Simulation summary

Compound; Symmetry; Case; Method; Remark; Result
Cu2HgSnTe4; I-42m; Li on Hg's site; DFT-HSE06; -; "transition level above valence band (0/-1) 0.03 eV; transition level below conduction band (0/-1) 0.36 eV"
TiNb3S6 (titanium niobium sulfide); P6322; (10-10)-oriented surface, terminated by a half-occupied layer of Nb2S4 over TiNb2S4; DFT-r2SCAN; -; "outer atoms move out from slab middle (S) 0.09 Å; outer atoms move out from slab middle (Nb) -0.28 Å"
bixbyite indium oxide; Ia-3; interstitial tantalum (Ta_i) diffusion, charge state +5; DFT-r2SCAN; In r2SCAN a form with the displaced host atom further from the guest, or the host further rearranged, lies up to 1.2 eV below the lowest compact form; migration barrier (in all three dimensions) 1.67 eV
orthorhombic cesium perrhenate; -; (001)-oriented surface, terminated by 2 O over Cs; DFT-r2SCAN; -; tensile surface stress averaged over directions 0.2 N/m
monoclinic hafnium oxide; -; yttrium-lithium pair (Y_Hf–Li_i); PBE0; "some electrons of Y_Hf–Li_i(-2) may be the host's own; some electrons of Li_i(-1) may be the host's own"; binding energy (positive if they attract) (Y_Hf(-1) + Li_i(-1) → Y_Hf–Li_i(-2)) -0.07 eV
rutile tin dioxide; -; fluorine-fluorine pair (F_O–F_O); DFT-r2SCAN; -; "lowest energy found relative to the nearest pair (charge +2, 4.12 Å apart) 0.24 eV; lowest energy found relative to the nearest pair (charge +2, 4.13 Å apart) 0.28 eV; lowest energy found relative to the nearest pair (charge +2, 4.71 Å apart) 0.04 eV; lowest energy found relative to the nearest pair (charge +2, 4.76 Å apart) -0.02 eV"
BiSiTe3; R-3; interstitial H; DFT-HSE06; -; "transition level above valence band (+1/-1) 0.49 eV; transition level below conduction band (+1/-1) 0.75 eV"
Heusler GeNi2Zn; -; (110)-oriented surface, terminated by GeNi2Zn over GeNi2Zn; DFT-r2SCAN; -; tensile surface stress averaged over directions 3.8 N/m
wolframite-type indium tantalate; -; tantalum-on-indium antisite (Ta_In); DFT-HSE06; -; "transition level above valence band (+2/+1) 4.41 eV; transition level below conduction band (+2/+1) 0.89 eV; transition level above valence band (+1/0) 4.96 eV; transition level below conduction band (+1/0) 0.34 eV"
Ba2VO4 (barium vanadium oxide); P21/c; (001)-oriented surface, terminated by Ba over O, from the bulk band edges; r²SCAN+U; The ionisation energy lies outside the usual range, so it may be wrong; electron affinity 0.51 eV
C16H20CoN14S2; P-1; (111)-oriented surface, terminated by S (out of HNS) over CH, HN (out of HNS) and CH2, from the bulk band edges; DFT-HSE06; -; ionization potential 6.55 eV
SrVxNb1−xO3 (x = 0.25); Pm-3m; substitutionally disordered alloy; r²SCAN+U; -; "mixing energy -65.7 meV/atom; interaction parameter -1.752 eV per shared site; net spin moment 0.12 μB/atom; density 5.63 g/cm³; volume above Vegard's law 1.4 %"
shandite-type Ni3S2Tl2; -; (0001)-oriented surface, terminated by a half-occupied layer of Tl over S; DFT-r2SCAN; -; tensile surface stress averaged over directions 1.4 N/m
boron nitride; F-43m; magnesium-vacancy pair (Mg_B–Va_B); DFT-HSE06; Mg_B–v_B can rearrange into a lower defect; "transition level above valence band (-1/-2) 2.56 eV; transition level below conduction band (-1/-2) 3.23 eV; transition level above valence band (-2/-3) 2.86 eV; transition level below conduction band (-2/-3) 2.93 eV"
SrIn2P2 (strontium indium phosphide); P63/mmc; arsenic-on-phosphorus substitution (As_P), in the growth that favours it most; r²SCAN+rVV10 with HSE06 band edges; -; formation energy with Fermi level in mid gap 0.01 eV
AlVMoO7 (aluminum vanadium molybdenum oxide); Pnma; (010)-oriented surface, terminated by a half-occupied layer of O over a half-occupied layer of O, AlVMoO3, 2 O, 2 O and AlVMoO3; DFT-r2SCAN; -; calculated gap at face 2.21 eV